DFT results

When Se on Si's site next to interstitial F in diamond cubic Si (space group Fd-3m) (charge 0, spin 1/2, about Cs symmetry, nucleus: Si with 3 Si at 2.34 to 2.35 Å and 1 Se at 2.42 Å, with the most spin, mean of 2 alike) is calculated with PBEsol on HSE06 geometries (remark: probably depends on the cell's size; sensitive to the k-mesh; the isotropic part lacks core polarization), the isotropic part of the ²⁹Si hyperfine tensor is -3.60 MHz and the anisotropic HF interaction constant b for ²⁹Si (defined by A∥ = a + 2b) is -5.08 MHz. We ran HSE06 on a vanadium substitutional on silicon next to a hydrogen interstitial in 4H-silicon carbide (4H polytype, charge 0, spin 1, on the quasi-cubic site of Si, about Cs symmetry, nucleus: Si with 4 C at 1.84 to 1.90 Å, 3.15 Å from the atom with the most spin, mean of 2 alike) (remark: the isotropic part lacks core polarization) and found that its isotropic part of the ²⁹Si hyperfine tensor is -7.07 MHz and its anisotropic HF interaction constant b for ²⁹Si (defined by A∥ = a + 2b) is -0.58 MHz. When a mercury substitutional on silicon in α-quartz silicon dioxide (space group P3$_{2}$21) (charge +1, spin 3/2, about C1 symmetry, nucleus: Si with 4 O at 1.59 to 1.69 Å, 3.96 Å from the atom with the most spin) is calculated with PBEsol on HSE06 geometries (remark: a lower, rearranged state exists; the ground state is unsure; the isotropic part lacks core polarization), the isotropic part of the ²⁹Si hyperfine tensor is 6.64 MHz and the anisotropic HF interaction constant b for ²⁹Si (defined by A∥ = a + 2b) is -0.22 MHz.